Within r2SCAN+rVV10, an atomically thin sheet of orthorhombic Ta2Se5 in Pmmn (layer number N = 1) (remark: doubtful) is found to have a hole effective mass (harmonic mean over directions) of 0.449 m_e.

monoclinic ZrSiGeO6 in P2 was studied in LDA (remark: doubtful), where its hole effective mass (harmonic mean over directions) equals 2.598 m_e.

monoclinic MoHfGaAlO8 in Cm was studied in r2SCAN (remark: doubtful), where its hole effective mass (harmonic mean over directions) equals 6.190 m_e.

Within PBE, La2ScAlO6 in R-3 (remark: doubtful) is found to have a hole effective mass (harmonic mean over directions) of 1.023 m_e.